Calculated properties

[PET-MAD (on structures that it relaxed, not DFT)] ZnLaSb2 (P4/nmm), (112) surface: MLIP activation barrier Ea for NH3 dissociation from the gas phase at MLIP-optimized geometries = 0.27 eV, dissociation barrier of adsorbed NH3 (MLIP, on MLIP-relaxed structures) = 1.30 eV
[PET-MAD (on structures that it relaxed, not DFT)] AuLi2Na (Fm-3m), (111) surface: MLIP activation barrier Ea for NH3 dissociation from the gas phase at MLIP-optimized geometries = 0.53 eV, dissociation barrier of adsorbed NH3 (MLIP, on MLIP-relaxed structures) = 1.08 eV
[PET-MAD (on structures that it relaxed, not DFT)] La2Sb (I4/mmm), (001) surface: MLIP activation barrier Ea for NH3 dissociation from the gas phase at MLIP-optimized geometries = 0.37 eV, dissociation barrier of adsorbed NH3 (MLIP, on MLIP-relaxed structures) = 1.25 eV